We ran MACE-MPA-0+D3(BJ) (machine-learned potential) on a lead dopant on a gallium site (site 1 of 2) in InGa2Al3Sb6 in Pm (on 1 of 8 sublattice sites) and found that its substitution energy is 0.86 eV. We ran r2SCAN on an arsenic dopant on a sulfur site (site 3 of 4) in ordered Hg0.25Zn0.75S in Pm (on 1 of 16 sublattice sites) and found that its substitution energy is 2.68 eV. When an arsenic dopant on a bismuth site (site 1 of 3) in La6SbBi5 in C2/m (on 1 of 15 sublattice sites) is calculated with PBEsol, the substitution energy is -0.72 eV. When Li substituting for Sb in tetradymite-type Sb2SeTe2 in R-3m (1 in 14) is calculated with optB88-vdW (remark: doubtful: it includes the strain energy of another functional's geometry), the substitution energy is -0.66 eV. We ran LDA on Cl substituting for Te (site 5 of 7) in Bi2Sb4S2Te7 in P3m1 (1 in 21) (remark: doubtful: the cells may differ in a second way, such as a distortion that only some of them made, so their differences needn't come from the stated change) and found that its substitution energy is -0.75 eV. When a bromine dopant on a tellurium site (site 8 of 8) in TiHf2NbTe8 in P1 (on 1 of 16 sublattice sites) is calculated with r²SCAN+rVV10 (remark: doubtful: it includes the strain energy of another functional's geometry), the substitution energy is -0.70 eV. We ran r2SCAN on a vanadium dopant on a titanium site in r-TiAl2 (on 1 of 8 sublattice sites) and found that its substitution energy is 0.76 eV. When a nitrogen dopant on a carbon site in Ta3ZnC2 in P6_3/mmc (on 1 of 16 sublattice sites) is calculated with HSE06, the substitution energy is -0.42 eV. When an yttrium dopant on a tungsten site in WAs2 in C2/m (on 1 of 12 sublattice sites) is calculated with PET-OMat-S (machine-learned potential), the substitution energy is -1.29 eV. When Sb substituting for Si in Zr2Ge3SiN8 in R3m (1 in 4) is calculated with r2SCAN, the substitution energy is 3.70 eV. When a silicon dopant on an aluminum site in AuAlS2 in Ibam (on 1 of 8 sublattice sites) is calculated with r²SCAN+D3(BJ), the substitution energy is 3.19 eV. When a nitrogen dopant on an oxygen site in BaB2PbO6 in R-3 (on 1 of 24 sublattice sites) is calculated with r²SCAN+rVV10 (remark: doubtful: it includes the strain energy of another functional's geometry), the substitution energy is 4.67 eV.